{"compound": "alpha-cristobalite SiO2 (101) surface carrying 4.9 × 10¹⁴ single silanols/cm²", "system": "band of the antisymmetric Si-O stretch of O bonded to two Si (2 modes per cell) at the reacting site after the step O-H* + SiPh(OMe)3 → O-SiPh(OMe)2* + MeOH, supercell cross-section 1.6 nm²", "method": "r2SCAN+rVV10", "remark": "the product may have lower forms", "mean length of the stretching bonds [Å]": 1.613, "Cartesian force constant between the bond's two atoms (along the bond) [eV/Å²]": 26.7, "share of the named motion in the band [%]": 49}